DFT results

KZrF5 (space group #71)
functional: r²SCAN
remark: doubtful
effective mass of electrons: 2.82 m_0

(100)-oriented USbTe surface (space group #129), 6.4 Å slab
functional: GGA-PBEsol
nearest-neighbor distance averaged over all atoms: 3.041 Å
extent of the slab's atomic coordinates along the surface normal: 4.407 Å
separation of the closest pair of atoms: 2.963 Å

(110)-oriented Pb6S5Te surface (space group #10), 7.3 Å slab
functional: LDA
E_surf: 0.5 J m-2

TiMo3Se3Te5 (space group #1), neutral missing tellurium atom (site 1 of 5), simulation box of 24 atoms
functional: r²SCAN+rVV10
mean outward relaxation of the nearest neighbours around the defect: -0.068 Å
maximum atomic displacement in the host lattice: 0.083 Å

GaAlBAs3 (space group Imm2), (100) surface, 5.6 Å film
functional: HISS
remark: doubtful: the run may have ended in a false, metastable or unconverged electronic or spin state
E_vac − EF: 5.3 eV

Y6GaSb2 (space group #157), neutral gallium-on-antimony antisite, simulation box of 27 atoms
functional: TM
D(E) averaged from about 0.4 eV below to about 0.4 eV above EF: 1.316 states/eV per atom

BeZnSi2P4 (space group #40)
functional: optB86b-vdW
remark: doubtful: it includes the strain energy of another functional's geometry
ΔEf: -0.3 eV/atom

(010)-oriented Sc3Ga2N5 surface (space group #71), 4.4 Å slab
functional: HISS
remark: doubtful: it includes the strain energy of another functional's geometry
E_surf: 1.1 J m-2

(110)-oriented Tl2Pd3Se4 surface (space group #69), 10.8 Å slab
functional: r²SCAN
conduction band minimum below the vacuum level: 4.7 eV

InAl4As4Sb (space group R3m), neutral In interstitial, 40-atom cell
functional: HSE06
calculated widest gap in the density of states around EF: 0.539 eV
calculated occupied-unoccupied gap: 0.000 eV

Ti2NbAl9 (space group #139), substitutional hafnium on the titanium site, 1 out of 8
functional: r²SCAN
ΔE_sub: 0.1 eV

Ta2W4CN5 (space group P3m1), neutral N vacancy (site 5 of 5), 48-atom cell, from the pure elements
functional: optB88-vdW
remark: doubtful: it includes the strain energy of another functional's geometry
defect formation energy: 3.8 eV